Calculated properties

α-quartz SiO2(0001) with 9.7 geminal silanols per nm², etch step (*O)2SiF2 + CF2(g) → (*O)SiF2-CF2-*O (CF2 inserting into the Si-O back bond), 1.44 nm² cell; r²SCAN+rVV10; ΔZPE‡ (relative to the adsorbed state) 0.03 eV; ZPE(TS) − ZPE(separated reactants) 0.08 eV; zero-point energy correction to the adsorption energy prior to reaction 0.05 eV; zero-point term in the energy of reaction, referenced to the separated reactants 0.11 eV
Si(111) surface with all other surface sites capped by H, reaction Si2H6(g) → Si2H5* + H* (dissociative adsorption) at two neighbouring top atoms (bare Si and bare Si), surface supercell of 1.15 nm²; r²SCAN+rVV10 (remark: the saddle may be that of another motion); ΔZPE‡ (transition state minus adsorbed state) -0.02 eV; ΔZPE of the transition state relative to the separated reactants -0.01 eV
otherwise clean Si(001)-2×1 with one P atom at the other end of the first atom's dimer, reaction H* + H* → H2(g) (recombinative desorption) at neighbouring atoms of two dimers in one row (Si-H and Si-H), surface supercell of 2.36 nm²; r²SCAN+rVV10 (remark: a bare dimer is flat rather than buckled in some state); ΔZPE‡ -0.10 eV; zero-point vibrational contribution to the energy of reaction to the separated products -0.17 eV
amorphous Si₃N₄ with 4.3 × 10¹⁴ F/cm² and 4.3 × 10¹⁴ NH/cm², etch step (*N)SiF3 + FNO(g) → *N(NO) + SiF4(g) (FNO breaking the last Si-N back bond; once the site has reacted with 2 HF), Si site, reactant r(Si-F) = 1.57, 1.58, 1.58 Å and r(Si-N) = 1.67 Å, rupture of the 1.67 Å bond, A_cell = 1.16 nm²; r²SCAN+rVV10 (remark: one patch of a glass that a learned potential made; one site of one small amorphous model; the surface is metastable, as it has a lower form); ΔZPE‡ (relative to the adsorbed state) 0.01 eV; ZPE(TS) − ZPE(separated reactants) 0.04 eV; zero-point energy correction to the adsorption energy prior to reaction 0.03 eV
H-terminated Si₀.₅Ge₀.₅(100)-(2×1) with one H per dimer atom, etch step (*Si)SiF3 + HF(g) + H2O(g) → *SiH + H2O(g) + SiF4(g) (HF breaking the last Si-Si back bond, with H2O as the proton's relay; once the site has reacted with 2 HF), 1.22 nm² cell, at the silicon atom that initially has bonds of 1.58, 1.59 and 1.59 Å to fluorine and 2.33 Å to silicon and loses the 2.33 Å bond; r²SCAN+rVV10 (remark: one random arrangement of the alloy; the saddle covers only a later part of the step); ΔZPE‡ (relative to the adsorbed state) -0.08 eV; ZPE(TS) − ZPE(separated reactants) 0.08 eV
otherwise H-covered 4H-SiC(000-1) with bilayer steps, reaction C2H2(g) → C2H2* (addition to dangling bonds; one C atom bonds to each site) at an atom of a step's edge and a top atom bonded to it (bare Si and bare C), 2.62 nm² cell; r²SCAN+rVV10; ΔZPE‡ (transition state minus adsorbed state) -0.02 eV; ΔZPE of the transition state relative to the separated reactants 0.02 eV; ZPE correction to the adsorption energy of the unreacted adsorbed state 0.04 eV; change in the product's energy relative to the separated reactants on including ZPE 0.17 eV
clean (2×1)-reconstructed Si₀.₇₅Ge₀.₂₅(001), reaction Si2H6(g) → Si2H5* + H* (dissociative adsorption) at the two atoms of one dimer (bare Si and bare Si), surface supercell of 2.41 nm²; r²SCAN+rVV10 (remark: one random arrangement of the alloy); ΔZPE‡ (transition state minus adsorbed state) -0.02 eV; ΔZPE of the transition state relative to the separated reactants 0.00 eV; ZPE correction to the adsorption energy of the unreacted adsorbed state 0.02 eV; change in the product's energy relative to the separated reactants on including ZPE 0.04 eV
clean GaN(0001̄) with a 2×2 Ga-adatom reconstruction, reaction NH3(g) → NH2* + H* (dissociative adsorption; NH2 goes to the Ga adatom and H to the N rest atom) at an adatom and the nearest rest atom (bare Ga and bare N), surface supercell of 1.05 nm²; r²SCAN+rVV10; ΔZPE‡ (transition state minus adsorbed state) -0.14 eV; ΔZPE of the transition state relative to the separated reactants -0.01 eV; ZPE correction to the adsorption energy of the unreacted adsorbed state 0.13 eV; change in the product's energy relative to the separated reactants on including ZPE 0.08 eV
Ge(110) surface with all other surface sites capped by H, reaction Si2H5* → SiH* + SiH4(g) (elimination from an adsorbed fragment; the group's SiH3 leaves with one of its own H atoms) at two bonded surface atoms (Ge-Si2H5 and Ge-H), surface supercell of 1.36 nm²; r²SCAN+rVV10; ΔZPE‡ -0.04 eV; zero-point vibrational contribution to the energy of reaction to the separated products -0.07 eV
clean W(110), etch step HF(g) → F (on 1 W) + H (on 2 W) (HF breaking its H-F bond), cell area 1.13 nm²; r²SCAN+rVV10; zero-point energy correction to the activation barrier, relative to the adsorbed state -0.12 eV; zero-point correction to the apparent activation barrier, measured from the separated reactants -0.10 eV; ZPE correction to the adsorption energy before reaction 0.02 eV; zero-point correction to ΔEr, infinitely separated reactants to product -0.03 eV